Simulation summary

With v2-sregTM, we obtain for a (110)-oriented surface of Sc2In3 (P4/m) (thickness t = 10.0 Å) a work function of 3.54 eV.
With PBEsol, we obtain for a (110)-oriented surface of CoAsO4 (Imma) (thickness t = 10.0 Å) a surface energy of 1.01 J/m².
Calculations on substitutional Cl on the Se site (site 7 of 7) in ordered Hf0.2Zr0.8Se1.4Te0.6 (P3m1) (1 in every 21 substituted) with r²SCAN+D3(BJ) yield a lattice constant a of 3.820 Å, a lattice constant c of 32.01 Å, a mean distance from the doped site to its 3 nearest neighbours of 2.753 Å and a change in volume per atom of -0.266 %.
With LC-ωPBE, we obtain for ordered Ag2Si0.5Ge0.5SeTe2 (Cm) a calculated band gap of 5.28 eV.
With LDA, we obtain for a (100)-oriented surface of Ni2Si (P4/nmm) (thickness t = 8.5 Å) a density of states within about 0.2 eV of the Fermi level of 0.386 states/eV per atom.
With r2SCAN, we obtain for a (100)-oriented surface of BaCu2GaS4 (I-42m) (thickness t = 6.3 Å) a surface energy of 0.33 J/m².
Calculations on a (100)-oriented surface of Zr4PtGa (I422) (thickness t = 13.3 Å) with HSE06 (remark: doubtful: it includes the strain energy of another functional's geometry) yield a surface energy of 1.96 J/m².
With PBE0, we obtain for a neutral vacant Be site in BeCu2Cl4 (I-42m) (cell size N_atoms = 35) a calculated widest gap near the Fermi level of 3.543 eV, a calculated gap between filled and empty levels of 0.906 eV, a net spin moment of the cell of 2 μB and a largest spin moment on one atom of 0.193 μB.
Calculations on Al substituting for Zn (site 2 of 2) in MgRh5Zn4 (P4/mmm) (1 in 16) with r2SCAN (remark: doubtful: the average over energy may be far from the value at the Fermi level itself, and can even change the other way) yield a density of states within about 0.4 eV of the Fermi level of 0.659 states/eV per atom.
Calculations on substitutional Sc on the Ge site (7-fold site) in Pt3Ge2 (Cmcm) (1 in every 12 substituted) with HSE03 yield a density of states within about 0.4 eV of the Fermi level of 0.314 states/eV per atom.
Calculations on a (11-20)-oriented surface of MgZn2P2 (P-3m1) (thickness t = 9.8 Å) with LAK yield an electron affinity of 3.75 eV.
Calculations on Bi substituting for S (site 4 of 4) in Hf2SnS4Se2 (P3m1) (1 in 16) with r²SCAN+D3(BJ) yield a lattice constant a of 3.688 Å, a lattice constant c of 18.28 Å, a mean distance from the doped site to its 3 nearest neighbours of 3.015 Å and a change in volume per atom of 1.324 %.